| Crystal | Symmetry | Functional | Remark | Onset of direct absorption at 1 per μm [eV] | Calculated onset above band gap [eV] | Onset of direct absorption at 10 per μm [eV] | Direct absorption at 589 nm [per μm] | Efficiency of an ideal solar cell 0.5 μm thick by direct absorption [%] |
|---|---|---|---|---|---|---|---|---|
| 4H-PbI2 | - | r2SCAN+rVV10 shifted to the HSE06 gap | - | 3.27 | 0.33 | 3.69 | 0.00 | 3.0 |
| Mg3MnO2(BO3)2 | C2/m | r2SCAN+U shifted to the HSE06 gap | - | 2.88 | 0.11 | 3.06 | 0.00 | 5.7 |
| BaTbNpO6 | P-31c, no. 163 | r2SCAN shifted to the HSE06 gap | 4f levels left out | 3.27 | 0.07 | 4.23 | 0.00 | 1.9 |
| Na2TlRhCl6 | R3, no. 146 | r2SCAN+rVV10 shifted to the HSE06 gap | - | 3.17 | 0.20 | 3.20 | 0.00 | 2.8 |
| KUTaO6 | Imma | r2SCAN shifted to the HSE06 gap+SOC | - | 3.47 | 0.22 | 4.34 | 0.00 | 1.3 |
| Cs2KNaTe2 | Ibam, no. 72 | r2SCAN+rVV10 shifted to the HSE06 gap | - | 3.02 | 0.13 | 3.55 | 0.00 | 4.1 |
| MnO2 | R-3m | r2SCAN+U+rVV10 shifted to the HSE06 gap | - | 3.47 | 0.17 | 3.80 | 0.00 | 1.3 |
| KNa4GaO4 | Pbca, no. 61 | r2SCAN shifted to the HSE06 gap | - | 4.15 | 0.01 | 4.60 | 0.00 | 0.0 |